Computed values

Q: What does rVV10 give for HfTe5 (Cmcm)?
A: The bulk modulus is 25 GPa.

Task: estimate the PET-OMat-S (machine-learned potential) result for TaZr$_{2}$C$_{2}$ (P6$_{3}$/mmc).
Answer: lowest optical phonon at the zone centre (negative if imaginary) -37.00 cm⁻¹

Q: What does GGA-PBEsol give for TiRuPtAl (I$\bar{4}$m2)?
A: The lowest optical phonon at the zone centre (negative if imaginary) is 137.2 cm⁻¹.

Q: What does HSE give for Pd$_{3}$In (Pm$\bar{3}$m) (+1.6% uniaxial strain along [111])?
A: The density of states within about 0.2 eV of the Fermi level is 0.419 states/eV per atom and the mean Fermi velocity is 6.466 10⁵ m/s.

Task: estimate the GGA-PBEsol result for MnRu$_{2}$Li (R$\bar{3}$m) (at 12 GPa).
Answer: lattice constant a 3.995 Å, lattice constant c 9.769 Å, density 9.740 g/cm³, mean distance to the nearest neighbour 2.442 Å, shortest distance from Mn to its first shell of neighbours 2.441 Å and longest distance from Mn to its first shell of neighbours 2.446 Å

Task: estimate the PET-MAD-S 1.6 (machine-learned potential) result for In$_{5}$GaP$_{6}$ (C2/m) (remark: without LO-TO splitting).
Answer: highest zone-center phonon frequency 339 cm-1

Q: What does HSE06+D3(BJ) give for C$_{10}$H$_{7}$N$_{3}$ (P$\bar{1}$) (+2.4% biaxial strain in the (010) plane, other dimensions held)?
A: The calculated smallest direct gap is 3.183 eV.

Task: estimate the SevenNet-l3i5 (machine-learned potential) result for Hf$_{2}$Mn$_{3}$Fe (R$\bar{3}$m) (+0.75% biaxial strain in the (10-10) plane).
Answer: energy relative to the unstrained cell 0.909 meV/atom and mean in-plane stress, positive in tension 1.315 GPa

Task: estimate the GGA-PBEsol result for Rb$_{3}$ClBr$_{2}$ (P$\bar{3}$m1).
Answer: formation energy -1.9 eV/atom

Q: What does GGA-PBEsol give for PtAu$_{5}$ (P$\bar{6}$2m) (-1% uniaxial strain along [1-100])?
A: The volume is 17 Å³/atom.

Task: estimate the r2SCAN+SOC result for IrSi (P21/c).
Answer: density of states within about 0.2 eV of the Fermi level 0.091 states/eV per atom

Task: estimate the r²SCAN result for Ni2ZrSnO6 (R3) (spins ferromagnetic).
Answer: mean electron effective mass 3.09 m_e